Simulation summary

Zr2Co3Ga (space group P63/mmc), (11-22) surface by r2SCAN meta-GGA → γ_surf 2.13 J m-2
CdAlSbS(01-15) (space group R3m, #160) by r2SCAN meta-GGA (remark: may be polar) → γ_surf 0.67 J m-2
V2Sb24O41(101) (space group P222, #16) by r2SCAN meta-GGA (remark: perhaps lowered by a distortion) → γ_surf 0.33 J m-2
SrPd4Sb2(301) (space group P4_2/mnm, #136) by r2SCAN meta-GGA → γ_surf 0.94 J m-2
famatinite-type Cu3AsSe4(110) by r2SCAN meta-GGA → γ_surf 0.31 J m-2
ZnNi9O10(10-3) (space group P-1, #2) by r2SCAN+U → γ_surf 1.10 J m-2
Fe6CoGe(113) (space group P4/mmm, #123) by r2SCAN meta-GGA → γ_surf 2.20 J m-2
Pd4Cu3Al2 (space group I4/mmm), (001) surface by r2SCAN meta-GGA → γ_surf 1.69 J m-2
La6WO12(3-1-21) (space group R-3, #148) by r2SCAN+rVV10 → γ_surf 0.89 J m-2
Fe5Co(001) (space group P4/mmm, #123) by r2SCAN meta-GGA → γ_surf 2.56 J m-2
CrZn5(131) (space group Cmmm, #65) by r2SCAN meta-GGA → γ_surf 0.93 J m-2
Sc6InS3(10-1) (space group P2_1/m, #11) by r2SCAN meta-GGA → γ_surf 1.02 J m-2
InGeS3(0001) (space group P-31m, #162) by r2SCAN meta-GGA → γ_surf 0.03 J m-2
ThRu2Si2(001) (space group I4/mmm, #139) by r2SCAN meta-GGA → γ_surf 1.65 J m-2
MgGaF5(100) (space group C2/c, #15) by r2SCAN meta-GGA (remark: perhaps lowered by a distortion) → γ_surf 0.61 J m-2
MgBeSn2As4(102) (space group I-4, #82) by r2SCAN+rVV10 → γ_surf 0.86 J m-2